{"formula": "a-HfO2 with an OH site density of 6.7 sites/nm²", "case": "reaction O-H* + Hf(NMe2)4 → O-Hf(NMe2)3* + HNMe2 (Hf(NMe2)4 = tetrakis(dimethylamido)hafnium) at a full inhibitor layer of butyl(dimethylamino)dimethylsilane (bound by SiMe2(nBu)(NMe2) + H* → SiC6H15* + C2H7N; 2.5 per nm²), less one molecule per cell,, 1.19 nm² slab cell, gas phase at 10 Pa", "xc": "transition-state theory on HSE06-D3(BJ)//r²SCAN+rVV10", "remark": "not checked against measurements; one patch of a glass that a learned potential made; with estimated vibrations", "log10 of the net rate per site in s⁻¹ at 150 °C, ignoring competing reactions": -0.2, "log10 of the net rate per site in s⁻¹ at 250 °C, ignoring competing reactions": -1.4, "log10 of the net rate per site in s⁻¹ at 350 °C, ignoring competing reactions": -2.3}